## diamond cubic Si [Fd-3m], Au on Si's site next to Sb on Si's site, in its lowest form at each charge
HSE06 results
remark: the spin is unsure
(0/-1) charge transition level above the VBM at -1.5% hydrostatic volume change: 0.796 eV
(0/-1) charge transition level above the VBM at +1.5% hydrostatic volume change: 0.781 eV
charge transition level ε(0/-1) relative to the VBM at -2% biaxial strain in the (001) plane, most favorable defect orientation: 0.788 eV
charge transition level ε(0/-1) relative to the VBM at +2% biaxial strain in the (001) plane, most favorable defect orientation: 0.753 eV
ε(0/-1) − E_VBM for the lowest-energy orientation under [110] uniaxial stress at -1% strain: 0.770 eV
ε(0/-1) − E_VBM for the lowest-energy orientation under [110] uniaxial stress at +1% strain: 0.779 eV

## reaction Ir(cod)(Cp)* → Ir(Cp)* + cod* on Ir(111) precovered with 5.6 CO per nm², 1.61 nm² cell, cod: 1,5-cyclooctadiene
harmonic transition-state theory on rev-vdW-DF2 results
remark: this method missed its lab check on clean surfaces' barriers; the barrier may be too high, as the path starts above the reactants' lowest state; DFT didn't follow the whole path; may be too fast, as any rise to the separated fragments isn't counted
log10 kf(200 °C) in s⁻¹: -6.4
log10 kf(300 °C) in s⁻¹: -3.0
log10 kf(400 °C) in s⁻¹: -0.6
log10 of the reactive sticking probability at 300 °C, assuming no blocking by the layer: -11.6

## α-quartz silica, S–S complex (S(O)–S(O)), charge +1, spin 1/2, about C2 symmetry, nucleus: S with 2 Si at 2.13 to 2.15 Å, part of the defect and with the most spin, mean of 2 alike
PBEsol on HSE06 geometries results
e²Qq/h of ³³S: 13.8 MHz
Voronoi spin population of the atom: 0.418 electrons

## an N vacancy with added H near the interface of SiO2 on the polar faces of GaN, 5.9 Å into the GaN from interface 2, the N face, (000-1), of GaN against SiO2
HSE06 results
remark: one site in one model; the passivant doesn't stay bonded at the defect; an unsure charge correction; its depth differs with its charge; this method missed its lab check
energy of the +4/+2 transition level relative to the valence-band edge of GaN: 0.32 eV

## 4H-silicon carbide [P63mc], C–Si complex (C(Si)–Si(C)), 4H polytype, charge +1, Cs symmetry, local vibrational mode: the highest of 5
r2SCAN results
remark: may lie within the host's longitudinal optical band
isotopic shift Δν in the harmonic approximation (³⁰Si relative to ²⁸Si at the Si atom of the defect): -2.7 cm⁻¹

## an N dangling bond (backed by two Si) with added F near the interface of Si3N4 on the polar faces of Al0.25Ga0.75N, 4.6 Å into the amorphous Si3N4 from interface 2, the N face, (000-1), of Al0.25Ga0.75N against Si3N4
r2SCAN results
remark: one site in one model; a metastable level in HSE06; the glass itself may hold the carrier; a lower structure may be missing; a nearby site is lower; a lower state of another sort isn't counted; the defect moves or rebonds away from this site; the carrier is trapped on other atoms nearby; the same calculation in HSE06 missed its lab check
energy of the +1/0 transition level relative to the valence-band edge of Al0.25Ga0.75N: 0.93 eV

## a Si vacancy near the interface of SiO2 on 4H-SiC(11-20), 0.7 Å into the 4H-SiC from interface 1, at a site bonded to 3 C + 1 O
HSE06 results
remark: one site in one model; not converged with the cell's size; this method missed its lab check
effective correlation energy U_eff at charge state -3: 1.19 eV

## cyclo[C(CC)CHCHCHCH]* → cyclo[C(CC)CCHCHCH]* + H* on Al/Ru-terminated RuAl(110)
rev-vdW-DF2 results
remark: this method missed its lab check
activation energy from the adsorbed reactant: 0.57 eV

## zinc-blende GaAs [F-43m], O on As's site next to Se on As's site, charge +1, spin 1/2, about Cs symmetry
HSE06 results
remark: this charge is never the stable one
total spin-up minus spin-down population of the As atoms: 0.29 electrons
total spin-up minus spin-down population of the Ga atoms: 0.57 electrons
total spin-up minus spin-down population of the O atoms: 0.08 electrons
total spin-up minus spin-down population of the Se atoms: 0.05 electrons

## MgO(100) at zero adsorbate coverage, ligand transfer O* + COF2 → O-COF* + F*, which hands F to a top Mg atom (originally bonded to 5 O), surface area of 1.41 nm² per cell
RPBE//r²SCAN+rVV10 results
remark: not checked against measurements
adsorption energy of the unreacted molecule (negative = exothermic): -0.49 eV
reaction energy from the separated reactants to the product: -0.24 eV

## Hf [P63/mmc], Zr on Hf's site
r2SCAN results
remark: not checked against measurements
solution energy of Zr relative to bulk Zr: 0.01 eV

## IrO2 (iridium oxide) [P42/mnm], Ag on the Ir site (Ag(Ir))
RPBE on r²SCAN geometries results
remark: not checked against measurements
Ag impurity formation energy, referenced to bulk Ag and bulk Ir: 2.49 eV

## surface reaction Cp(ads) → CHCHCHCHCH(ads) on Rh(100)
rev-vdW-DF2 results
carbon–carbon distance in the transition structure (bond being broken): 2.03 Å
ν_imag of the transition state (magnitude, slab frozen): 402 cm⁻¹
transition-state net Bader charge of the adsorbate: -0.33 e
E_ZPE(TS) − E_ZPE(IS): -0.06 eV

## O interstitial at the SiO2/Si0.5Ge0.5(001) interface (Si0.5Ge0.5 strained to Si), distance to interface 1 = 0.3 Å, in a-SiO2, CN(Si) = 2 at q = 0, CN(Si) = 2 at q = -2
r2SCAN results
remark: one site in one model; one charge is only metastable; its rebonding leaves an atom further out short of a bond; the same calculation in HSE06 missed its lab check
energy of the 0/-1 transition level relative to the valence-band edge of Si0.5Ge0.5: 2.93 eV
energy of the 0/-2 transition level relative to the valence-band edge of Si0.5Ge0.5: 1.68 eV

## bixbyite indium oxide [Ia-3], Co on the In site (Co(In)), S6 site of the In sublattice, no net charge
PBEsol (partly with r²SCAN force constants) + T-matrix results
remark: not checked against measurements
first (lowest) phonon-scattering resonance frequency, from phase shifts, whether sharp or broad: 4.6 THz

## VN (vanadium nitride) [P-6m2], Ga diffusion by exchange with a vacancy, occupying the V lattice site, associated with a missing V atom
r2SCAN results
remark: this method missed its lab check; a structure wasn't relaxed in its final electronic state
Q at fixed vacancy concentration: 1.92 eV

## surface step SiH3N(CH3)2(ads) → N(CH3)2(ads) + SiH3(ads) on Co/Si-terminated CoSi(100) with a preadsorbed CO coverage of 3.4 nm⁻², in-plane cell area 1.17 nm²
optB88-vdW//rev-vdW-DF2 results
remark: the same calculation in rev-vdW-DF2 missed its lab check on clean surfaces' barriers; an adsorbed state may be short-lived; it may split as it lands; only an estimate, as no saddle converged
activation energy from the adsorbed reactant: 1.28 eV

## a-GaZnO (Ga:Zn = 5:1), Ga atom (bonded to 6 O; 3.69 Å from the defect) at interstitial H (charge -1; as a hydroxyl; nearest metals Ga at 2.4 Å, Ga at 2.5 Å, Ga at 2.6 Å, Ga at 3.1 Å and Ga at 3.2 Å)
HSE06 on r²SCAN geometries results
remark: such values missed their lab check; a learned potential made the glass; metals trap two of the electrons; includes a lasting rearrangement of the glass
⁷¹Ga quadrupolar coupling constant C_Q: 20.2 MHz

## clean Mo(110) surface, band of the C-H stretch of CH3 bonded to N (the higher in wavenumber of 2 such; 2 modes per cell) at the reacting site after the step SiMe3(NMe2) → SiMe3* + NMe2*, in-plane cell area of 1.1 nm²
rev-vdW-DF2 results
remark: such values missed their lab check in r2SCAN+rVV10; the product may have lower forms
harmonic freq. (intensity-weighted avg.): 2885 cm⁻¹

## gas-phase abstraction Ru(cod)(CO)3 + CH3 → Ru(cyclo[CH2CH2CHCHCH2CHCHCH])(CO)3 + CH4, cod: 1,5-cyclooctadiene
transition-state theory with Eckart tunneling on ωB97M-V//ωB97X-D3(BJ) results
remark: not checked against measurements
log10 of the reaction efficiency k/k_coll at 100 °C in the high-pressure limit: -8.2
log10 of the reaction efficiency k/k_coll at 200 °C in the high-pressure limit: -7.4
log10 of the reaction efficiency k/k_coll at 300 °C in the high-pressure limit: -6.9
log10 of the reaction efficiency k/k_coll at 400 °C in the high-pressure limit: -6.5

## a-InZnO (In:Zn = 2:1), O atom (bonded to 4 In; 2.96 Å from the defect) at an O vacancy with one H 3.1 Å away (charge -1; as H on metal; the missing O was bonded to 3 In; the metals nearest to the vacant site are In at 1.5 Å, In at 2.1 Å, In at 2.4 Å, Zn at 2.4 Å and In at 3.6 Å)
r2SCAN results
remark: not checked against measurements; a learned potential made the glass; it may ionize in a larger cell; metals trap two of the electrons, and in HSE06 such forms are almost never as stable as charge +1; includes a lasting rearrangement of the glass; without the cell's charged background, about 0.2 eV higher per unit of positive charge; with the core hole its sign may differ
initial-state O 1s core-level binding energy shift relative to the O average in the defect-free film: 0.77 eV
O 1s binding energy shift in the initial-state approximation, relative to the same atom without the defect: 0.08 eV

## reaction AlH(Cp)* → Al(Cp)* + H* on Al-terminated NiAl(100)
harmonic transition-state theory on r²SCAN+rVV10//rev-vdW-DF2 results
remark: the same calculation in rev-vdW-DF2 missed its lab check on barriers; an adsorbate's ring lies on the surface, and has nearly left its metal
log10 kf(200 °C) in s⁻¹: 6.7
log10 kf(300 °C) in s⁻¹: 7.9
log10 kf(400 °C) in s⁻¹: 8.8
log10 of the site-normalized backward rate constant in s⁻¹ at unit coverages, 300 °C: 8.4

## a-InGaO (In:Ga = 1:5), In atom (bonded to 6 O; 2.88 Å from the defect) at an O vacancy (charge +2; the missing O was bonded to 2 In and 2 Ga; nearest metals Ga at 1.7 Å, Ga at 2.2 Å, In at 2.5 Å, In at 2.9 Å and Ga at 3.1 Å)
LAK on r²SCAN geometries results
remark: such values missed their lab check, which had only other elements; a learned potential made the glass; includes a lasting rearrangement of the glass
¹¹⁵In quadrupolar coupling constant C_Q: -130 MHz

## Ti (titanium) [P63/mmc], interstitial helium atom at an I₂-type stacking fault on (0001)
r2SCAN results
remark: not checked against measurements
ΔE_seg, most favourable site in the fault, negative values favouring segregation: -0.507 eV